DFT results

- TlNbOBr4 (C2), sheet, 1 layer: r²SCAN+rVV10 hole mass (harmonic mean over directions) 0.605 m_e
- BaN₆ (P2₁/m, No. 11), Ge_N defect (site 5 of 6), 1 in 48: HSE06 calculated widest gap near the Fermi level 2.212 eV, calculated gap between filled and empty levels 2.212 eV, net spin moment of the cell 1 μB, largest spin moment on one atom 0.644 μB
- LaGaAl₃(100) (I4mm, No. 107), 8.5 Å film: BEEF-vdW calculated band gap 0.0 eV
- Co₃Al(110) (Fm3̄m, No. 225), 7.9 Å film: PBEsol mean distance to the nearest neighbour 2.366 Å, distance between the film's outermost nuclei 6.258 Å, shortest distance between two atoms 2.336 Å
- Y₄Ru₆SiGe₉ (P1̄, No. 2), close pair: SevenNet-0 (machine-learned potential) interaction energy of the pair (negative for attraction) 0.054 eV
- SrMg₂Rh₂ (I4/mmm, No. 139), Li_Mg defect, 1 in 10: SOGGA density of states within about 0.4 eV of the Fermi level 0.721 states/eV per atom
- SiO₂ (P2₁/c, No. 14), Ga_Si defect (site 3 of 4), 1 in 16: HSE06 (remark: doubtful: the cell isn't fully relaxed) calculated widest gap near the Fermi level 5.303 eV, calculated gap between filled and empty levels 1.933 eV, net spin moment of the cell 1 μB, largest spin moment on one atom 0.407 μB [measured: undoped SiO2 (quartz, P3121): band gap = 9.0 eV (approximate)]
- BaMgIn₂Ga₂ (P3̄m1, No. 164): r2SCAN (remark: doubtful) density 5.619 g/cm³
- CrRu₅Al₄(110) (P4/mmm, No. 123), 8.4 Å film: AM05 net magnetic moment 0.1 μB per atom
- Cd₂OS(110) (Cmc2₁, No. 36), 10.5 Å film: AM05 (remark: doubtful: the cells may differ in a second way, such as a distortion that only some of them made, so their differences needn't come from the stated change) ionization potential 5.5 eV
- TiV₃(100) (P4/nmm, No. 129), 4.5 Å film: r2SCAN density of states within about 0.2 eV of the Fermi level 1.165 states/eV per atom
- In₂Ga₂STe₃(112̄0) (R3m, No. 160), 10.4 Å film: AM05 work function 4.3 eV